Computed values

MgAl2O4 spinel (Fd-3m), Er on Mg's site; r2SCAN with HSE06 band edges + a polaron self-interaction correction (remark: the host's gap may be too narrow; this method missed its lab check; 4f levels left out); (+/0) defect level above the top of the valence band 6.88 eV; (+/0) defect level below the bottom of the conduction band 0.30 eV
m-HfO$_2$ (P21/c) with 1.56% Se on the anion sublattice, no external stress, supercell composition Hf$_{32}$O$_{63}$Se; DFT-LDA (remark: not checked against measurements); min(a$_{pc}$, b$_{pc}$, c$_{pc}$) 5.060 Å; intermediate axis length of the pseudocubic unit cell 5.180 Å; maximum pseudocubic lattice parameter 5.190 Å
single magnesium adatom at the B-type step edge, with its triangular microfacet, on titanium (0001); transition-state theory on RPBE with PBEsol's prefactor (remark: the same calculation in r2SCAN+rVV10 missed its lab check on barriers; only a scale, as the barrier is under 3 kT); rate constant k(100 °C) per path for terrace hops 2.5e+11 s⁻¹; rate constant k(250 °C) per path for terrace hops 4.9e+11 s⁻¹; rate constant k(400 °C) per path for terrace hops 7.2e+11 s⁻¹
the sublimation 1/2 Pb2(hmds)2(OiPr)2(s) → PbC9H25NOSi2(g), molecular crystal, space group P-1, 1 formula unit per primitive cell; rev-vdW-DF2 (remark: this method missed its lab check on differences between like compounds); zero-point energy change on sublimation -2.4 kJ/mol
a-In–Ga–Zn–O with cation ratio In:Ga:Zn = 1:1:4, In atom (neighbours O at 2.11, 2.18, 2.21, 2.21, 2.22 and 2.53 Å; nearest metal Zn at 2.91 Å; 3.64 Å from the defect) at an O vacancy with one H 3.6 Å away (charge 0; as H on metal; the missing O was bonded to 2 In and 2 Zn; the metals nearest to the vacant site are In at 1.9 Å, In at 2.2 Å, Zn at 2.3 Å, Zn at 2.5 Å and In at 3.5 Å); HSE06 on r2SCAN geometries (remark: a learned potential made the glass; it may ionize in a larger cell; this form is never the stable one in HSE06); s-orbital spin population in the atom's PAW sphere 0.001 electrons; l = 1 projected spin population in the atom's PAW augmentation sphere 0.001 electrons; local d spin magnetization in the PAW sphere 0.000 electrons
N dangling bond (two Si back-bonds) carrying added H in the interface region of Si$_3$N$_4$ on polar GaN, Ga-face (0001) GaN/a-Si$_3$N$_4$ interface 1, 5.4 Å into the Si$_3$N$_4$; r2SCAN meta-GGA (remark: one site in one model; a lower structure may be missing; a form with H as a separate proton is probably lower; not checked against measurements); hydrogen binding energy (positive when bound, relative to the free atom) for a charge-conserving reaction at q = 0 4.64 eV; binding energy with respect to free atomic hydrogen (positive if favorable) for a Fermi level at the GaN valence band edge 3.83 eV
polar Pca2₁ HfO$_2$ with cation-site fractions of 3.12% Si and 3.12% Ti, zero pressure, single Hf$_{30}$SiTiO$_{64}$ SQS realization, uniform (no nucleation or domain walls) switching through the tetragonal phase; r2SCAN meta-GGA (remark: the same calculation in r2SCAN+rVV10 missed its lab check; the tetragonal structure is distorted; real films switch at far lower fields); homogeneous-switching coercive field from the path's steepest slope, forward 9.3 MV/cm; intrinsic switching field from the maximum slope of the energy path, backward 12.3 MV/cm
tetragonal SrTiO$_3$ (I4/mcm, no. 140), $\mathrm{Ru_{Ti}}$, spin-polarized, total moment 1 μB at charge state -1 and 0 μB at charge state -2; DD-r2SCAN (remark: depends on the cell's size; may include a distortion of the host itself; such values missed their lab check); E$_{em}$ for electron capture at q = -1 (vertical, if radiative) 0.14 eV; E$_{opt}$ (vertical), electron photoionization to the conduction band from charge -2 1.40 eV; vertical emission energy for radiative capture of a hole by the defect in charge state -2 2.35 eV; optical ionization energy (vertical) for hole detrapping from charge -1 3.61 eV